Simulation summary

densified amorphous SiO2, one NO molecule, at one cell's lowest site, centred 2.51 Å from the nearest atom of the undisturbed glass, closest contact N to O 2.57 Å; PBE0-D3(BJ) on r²SCAN+rVV10 geometries (remark: not checked against measurements; the glass is a bond-switching model; the search can miss sites where the gas takes an electron or reacts); dissolution energy (referenced to the free gas, negative if favorable): 0.19 eV
HfN (Fm-3m), interstitial Ni; optB86b-vdW on r²SCAN geometries (remark: not checked against measurements; it pushes an atom of N off its site); Ni defect formation energy (reference: elemental bulk Ni): 6.23 eV
additional Ca atom in F-doped silica glass (SiOF) with 7% F, charge +2, Fermi level at mid-gap, mean over cells' lowest sites; PBEsol on r²SCAN geometries (remark: not checked against measurements; the glass is a bond-switching model); solution energy with respect to elemental bulk Ca: -1.76 eV; solution energy relative to an isolated Ca atom: -3.87 eV
organosilicate glass (SiCOH) with one methyl group to each Si (modelled as Si22C22O33H66), one HCl molecule, at one cell's lowest site, centred 2.69 Å from the nearest atom of the undisturbed glass, closest contact H to O 1.84 Å; r²SCAN+rVV10 (remark: not checked against measurements; the glass is a bond-switching model); dissolution energy (referenced to the free gas, negative if favorable): -0.48 eV; vibrational zero-point contribution to the solution energy E_sol: 0.05 eV
lanthanum interstitial in amorphous Ga2O3, charge +3, Fermi level at mid-gap, mean over cells' lowest sites; HSE06 on r²SCAN geometries (remark: not checked against measurements; a learned potential made the glass); solution energy relative to an isolated La atom: -11.77 eV
TiC (Fm-3m, no. 225), Ru substitutional on Ti (Ru_Ti); optB86b-vdW on r²SCAN geometries (remark: not checked against measurements); heat of solution of ruthenium (references: bulk Ru and bulk Ti): 3.22 eV
amorphous HfO2, one Kr atom, at one cell's lowest site, centred 1.68 Å from the nearest atom of the undisturbed glass, closest contact Kr to O 2.65 Å; rev-vdW-DF2 on r²SCAN+rVV10 geometries (remark: not checked against measurements; a learned potential made the glass; bonds of the glass change); dissolution energy (referenced to the free gas, negative if favorable): 2.36 eV
TiAl3 (I4/mmm, no. 139), Co substitutional on Al (Co_Al), the lowest of the inequivalent sites, rich limits set by the pure elements or spontaneous vacancies, ignoring other compounds; RPBE on r²SCAN geometries (remark: not checked against measurements); defect formation energy of dissolved Co, Ti-rich chemical potentials, bulk Co reference: 0.27 eV; defect formation energy of dissolved Co, Al-rich chemical potentials, bulk Co reference: 0.79 eV
an extra Bi atom in organosilicate glass (SiCOH) with CH2 as a quarter of its bridges, charge +2, Fermi level at mid-gap, mean over cells' lowest sites; r2SCAN (remark: not checked against measurements; the glass is a bond-switching model); solution energy with respect to elemental bulk Bi: 5.42 eV; solution energy relative to an isolated Bi atom: 3.14 eV
niobium interstitial in amorphous W2N, relaxed from the largest voids, mean over sites; r2SCAN (remark: not checked against measurements; a learned potential made the glass; the glass settled further at some sites); solution energy with respect to elemental bulk Nb: -0.59 eV
amorphous-phase Nb2O5, one Ar atom, at one cell's lowest site, centred 2.98 Å from the nearest atom of the undisturbed glass, closest contact Ar to O 3.15 Å; PBE0-D3(BJ) on r²SCAN+rVV10 geometries (remark: not checked against measurements; a learned potential made the glass; bonds of the glass change); dissolution energy (referenced to the free gas, negative if favorable): -0.19 eV
hydrogenated a-C containing 36 atom % H (C96H54 supercell), one CO molecule, at one cell's lowest site, centred 2.9 Å from the nearest atom of the undisturbed glass, closest contact C to H 2.68 Å; rev-vdW-DF2 on r²SCAN+rVV10 geometries (remark: not checked against measurements; the glass is a bond-switching model; for the intact gas, which may also react with the glass); dissolution energy (referenced to the free gas, negative if favorable): -0.38 eV
Ti2N (P42/mnm, no. 136), Ge substitutional on N (Ge_N); optB86b-vdW on r²SCAN geometries (remark: not checked against measurements); heat of solution of germanium (references: bulk Ge, N2): 6.11 eV
single Ru impurity atom in glassy SiO2 with 1 OH group to 6 Si, charge +3, Fermi level at mid-gap, mean over cells' lowest sites; DD-PBE0 on r²SCAN geometries (remark: not checked against measurements; the glass is a bond-switching model); solution energy relative to an isolated Ru atom: 2.09 eV
RhAl (Pm-3m, no. 221), N interstitial (N_i), most stable site, N next to 2 Rh and 4 Al, N taken from N2 gas; r2SCAN (remark: not checked against measurements); solution energy E_sol excluding zero-point energy: 2.96 eV; ZPE-corrected solution energy: 2.98 eV
interstitial Mg in organosilicate glass (SiCOH) with a CH3/Si ratio of 2/3, charge 0, mean over cells' lowest sites; r2SCAN (remark: not checked against measurements; the glass is a bond-switching model); solution energy with respect to elemental bulk Mg: 0.93 eV; solution energy relative to an isolated Mg atom: -0.78 eV
an extra Y atom in amorphous Si4O5N2, charge +1, Fermi level at mid-gap, mean over cells' lowest sites; r²SCAN+rVV10 on r²SCAN geometries (remark: not checked against measurements; a learned potential made the glass); solution energy with respect to elemental bulk Y: -2.36 eV; solution energy relative to an isolated Y atom: -6.70 eV
AuAl2 (Fm-3m, no. 225), V_Au–Cl complex, Cl next to 8 Al, including the vacancy's formation, Cl taken from HCl with release of H2, removed Au referred to the pure element; r²SCAN+rVV10 on rescaled r²SCAN geometries (remark: not checked against measurements); solution energy E_sol excluding zero-point energy: 3.27 eV
NiSi (Pnma, no. 62), Ge substitutional on Ni (Ge_Ni), rich limits set by the pure elements or spontaneous vacancies, ignoring other compounds; RPBE on r²SCAN geometries (remark: not checked against measurements); defect formation energy of dissolved Ge, Ni-rich chemical potentials, bulk Ge reference: 3.35 eV; defect formation energy of dissolved Ge, Si-rich chemical potentials, bulk Ge reference: 2.43 eV
TaC (Fm-3m, no. 225), Al substitutional on C (Al_C), rich limits set by the pure elements or spontaneous vacancies, ignoring other compounds; RPBE on r²SCAN geometries (remark: not checked against measurements); defect formation energy of dissolved Al, Ta-rich chemical potentials, bulk Al reference: 5.15 eV; defect formation energy of dissolved Al, C-rich chemical potentials, bulk Al reference: 5.57 eV
Ti3SiC2 (P63/mmc, no. 194), Ru interstitial (Ru_i); r2SCAN (remark: not checked against measurements); Ru defect formation energy (reference: elemental bulk Ru): 0.50 eV
Ti5Si3 (P63/mcm, no. 193), Zn interstitial (Zn_i); RPBE on r²SCAN geometries (remark: not checked against measurements); Zn defect formation energy (reference: elemental bulk Zn): 1.29 eV
RuSi (Pm-3m, no. 221), V_Ru–C complex, C next to 2 Si and 3 Ru, including the vacancy's formation, C taken from CH4 with release of H2, removed Ru referred to the pure element; PBEsol on rescaled r²SCAN geometries (remark: not checked against measurements); solution energy E_sol excluding zero-point energy: 5.88 eV; heat of solution with the ZPE correction calculated in r2SCAN: 5.36 eV
an extra Ru atom in amorphous Y2Si2O7, charge +1, Fermi level at mid-gap, mean over cells' lowest sites; r2SCAN (remark: not checked against measurements; a learned potential made the glass); solution energy with respect to elemental bulk Ru: 3.33 eV; solution energy relative to an isolated Ru atom: -2.94 eV
zinc interstitial in amorphous AlN, charge 0, mean over cells' lowest sites; r2SCAN (remark: not checked against measurements; a learned potential made the glass); solution energy with respect to elemental bulk Zn: 1.42 eV; solution energy relative to an isolated Zn atom: -0.05 eV
an extra Y atom in hydrogenated amorphous silicon nitride (SiN:H) with 20% H, charge 0, mean over cells' lowest sites; DD-PBE0 on r²SCAN geometries (remark: not checked against measurements; the glass is a bond-switching model; the guest binds to a flaw of the glass in some cells); solution energy relative to an isolated Y atom: -4.70 eV
TaN (P-62m, no. 189), V_Ta–F complex, the lowest of the inequivalent Ta sites, F next to 3 Ta and 6 N, including the vacancy's formation, F taken from HF with release of H2, removed Ta referred to the pure element; r²SCAN+rVV10 on rescaled r²SCAN geometries (remark: not checked against measurements); solution energy E_sol excluding zero-point energy: 3.02 eV; heat of solution with the ZPE correction calculated in r2SCAN: 3.00 eV
ZrB2 (P6/mmm), Co on Zr's site; r2SCAN (remark: not checked against measurements; may not be converged with the cell's size); heat of solution of cobalt (references: bulk Co and bulk Zr): 4.59 eV
WN (Pm-3m, no. 221), Ni substitutional on W (Ni_W); r2SCAN (remark: not checked against measurements); heat of solution of nickel (references: bulk Ni and bulk W): 2.27 eV
copper interstitial in amorphous Si4O5N2, charge +1, Fermi level at mid-gap, mean over cells' lowest sites; DD-PBE0 on r²SCAN geometries (remark: not checked against measurements; a learned potential made the glass); solution energy relative to an isolated Cu atom: -2.16 eV
porous OSG (SiCOH) with CH3/Si = 2/3 (Si27C18O45H54 cell), one Cl2 molecule, at one cell's lowest site, centred 3.2 Å from the nearest atom of the undisturbed glass, closest contact Cl to H 2.79 Å; r²SCAN on r²SCAN+rVV10 geometries (remark: not checked against measurements; the glass is a bond-switching model; for the intact gas, which may also react with the glass); dissolution energy (referenced to the free gas, negative if favorable): -0.20 eV
TiAlN2 (I41/amd, no. 141), Mn substitutional on N (Mn_N), an ordered alloy; RPBE on r²SCAN geometries (remark: not checked against measurements); heat of solution of manganese (references: bulk Mn, N2): 7.65 eV